Calculated properties

K2CdSiTe4 (Fmm2) ((010)-plane biaxial strain: +0.75%) was studied in DD-PBE0+SOC, where its calculated smallest direct gap equals 1.470 eV. Cs2ZrClBr5 (I4mm) was studied in DFT (PBEsol) (remark: doubtful), where its hole mass (harmonic mean over directions) equals 1.198 m_e. Within DFT (PBEsol), BaVNiP2 (I-4m2) ((001)-plane biaxial strain: -1%) is found to have a lattice constant a of 3.823 Å, a lattice constant c of 12.64 Å, a density of 5.554 g/cm³, a mean distance to the nearest neighbour of 2.493 Å, a shortest distance from Ba to its first shell of neighbours of 3.303 Å and a longest distance from Ba to its first shell of neighbours of 3.823 Å. Within HSE06 hybrid DFT, Pd3Sn (Fm-3m) is found to have a calculated band gap of 0.00 eV. W6Ni7 (R-3m) ((0001)-plane biaxial strain: +0.5%) was studied in MEAM (force field), where its volume equals 12.6 Å³ per atom. CoNiAl2 (Pmma) was studied in DFT (PBEsol), where its density of states within about 0.2 eV of the Fermi level equals 0.561 states/eV per atom. Zr5NbC2As2 (Amm2) was studied in vdW-DF2 (remark: doubtful), where its density of states within about 0.2 eV of the Fermi level equals 0.392 states/eV per atom. TaAu3 (Pmmn) was studied in DFT (PBEsol), where its lattice constant a equals 4.686 Å, its lattice constant b equals 6.030 Å, its lattice constant c equals 4.783 Å, its density equals 18.96 g/cm³ and its mean distance to the nearest neighbour equals 2.778 Å. CaIn2I4 (C2/m) was studied in r2SCAN meta-GGA, where its mean electron mass equals 0.89 electron masses. Within DFT (PBEsol), RbCaRhF6 (F-43m) is found to have a volume of 13.9 Å³ per atom. Within HSE06 hybrid DFT, TaTi2Si2C5 (P3m1) is found to have a calculated band gap of 0.00 eV. Within HSE06+D3(BJ), C4HN5 (P21/c) (+0.5% [100] uniaxial strain) is found to have a calculated band gap of 5.17 eV. Within r2SCAN+D3(BJ), CH7F5N6O2S (P-1) (at 2 gigapascals) is found to have a lowest optical phonon at the zone centre (negative if imaginary) of 49.31 cm⁻¹. LaZn3O4 (Pm-3n) was studied in MS1, where its density of states within about 0.4 eV of the Fermi level equals 0.168 states/eV per atom. Within evGW0@PBEsol, Al8N2AsP3Sb2 (C2) is found to have a calculated band gap of 1.45 eV. Within PET-OMat-S (machine-learned potential), Mn2Co21B6 (Fm-3m) (+1.5% biaxial strain in the (001) plane) is found to have an energy relative to the unstrained cell of 4.859 meV/atom and a mean in-plane stress, positive in tension of 5.123 GPa.